{"formula": "α-cristobalite SiO2(101) with a single-silanol density of 4.9 nm⁻²", "case": "reaction In-O-H* + AlMe3 → In-O-AlMe2* + CH4 (next cycle's ligand exchange; following O-H* + InMe3 → O-InMe2* + CH4 and then O-InMe2* + H2O → O-InMe(OH)* + CH4 and then O-InMe(OH)* + H2O → O-In(OH)2* + CH4; the grafted In is bonded to one O and one OH of the surface), computational cell spanning 1.63 nm^2", "xc": "r²SCAN+rVV10", "remark": "the starting surface has a lower form", "zero-point correction to the activation barrier (from an intermediate) [eV]": -0.15, "zero-point correction to the transition-state energy (relative to the separated reactants) [eV]": -0.02, "zero-point correction to the adsorption energy before reaction [eV]": 0.08, "zero-point correction to the reaction energy (from the separated reactants to the separated products) [eV]": 0.07}